## FeMn<sub>3</sub>S<sub>6</sub> [R-3, No. 148]
r2SCAN meta-GGA results
average voltage vs. Li down to 0.05 V: 1.56 V
Li storage capacity down to 0.05 V: 779 mAh/g
ΔV/V<sub>0</sub> after Li uptake to a lower cutoff of 0.05 V: 88 %

## digenite (Cu<sub>9</sub>S<sub>5</sub>)
r2SCAN+rVV10 results
average voltage vs. Li down to 0.05 V: 1.93 V
Li storage capacity down to 0.05 V: 366 mAh/g
ΔV/V<sub>0</sub> after Li uptake to a lower cutoff of 0.05 V: 62 %

## O<sub>8</sub>W<sub>3</sub> [Cmmm, No. 65]
r2SCAN meta-GGA results
average voltage vs. Li down to 0.05 V: 1.40 V
Li storage capacity down to 0.05 V: 631 mAh/g
ΔV/V<sub>0</sub> after Li uptake to a lower cutoff of 0.05 V: 90 %

## Cu<sub>3</sub>MoSe<sub>4</sub> [P-43m, No. 215]
r2SCAN meta-GGA results
average voltage vs. Li down to 0.05 V: 1.49 V
Li storage capacity down to 0.05 V: 423 mAh/g
ΔV/V<sub>0</sub> after Li uptake to a lower cutoff of 0.05 V: 62 %

## P<sub>2</sub>TiW [Imm2, No. 44]
r2SCAN meta-GGA results
average voltage vs. Li down to 0.05 V: 0.63 V
Li storage capacity down to 0.05 V: 445 mAh/g
ΔV/V<sub>0</sub> after Li uptake to a lower cutoff of 0.05 V: 123 %

## FeMnP<sub>2</sub> [P2<sub>1</sub>/m, No. 11]
r2SCAN meta-GGA results
average voltage vs. Li down to 0.05 V: 0.73 V
Li storage capacity down to 0.05 V: 931 mAh/g
ΔV/V<sub>0</sub> after Li uptake to a lower cutoff of 0.05 V: 204 %

## Mn<sub>2</sub>NiS<sub>4</sub> [Fd-3m, No. 227]
r2SCAN meta-GGA results
average voltage vs. Li down to 0.05 V: 1.62 V
Li storage capacity down to 0.05 V: 722 mAh/g
ΔV/V<sub>0</sub> after Li uptake to a lower cutoff of 0.05 V: 90 %

## Nb<sub>2</sub>O<sub>6</sub>Sc [P4<sub>2</sub>/mnm, No. 136]
r2SCAN meta-GGA results
average voltage vs. Li down to 0.05 V: 0.92 V
Li storage capacity down to 0.05 V: 738 mAh/g
ΔV/V<sub>0</sub> after Li uptake to a lower cutoff of 0.05 V: 61 %

## Cu3FeS8 [R-3]
r2SCAN+rVV10 results
average voltage vs. Li down to 0.05 V: 2.04 V
Li storage capacity down to 0.05 V: 853 mAh/g
ΔV/V<sub>0</sub> after Li uptake to a lower cutoff of 0.05 V: 126 %

## HfSe<sub>6</sub>Zr<sub>3</sub> [C2/m, No. 12]
r2SCAN+rVV10 results
average voltage vs. Li down to 0.05 V: 0.82 V
Li storage capacity down to 0.05 V: 347 mAh/g
ΔV/V<sub>0</sub> after Li uptake to a lower cutoff of 0.05 V: 80 %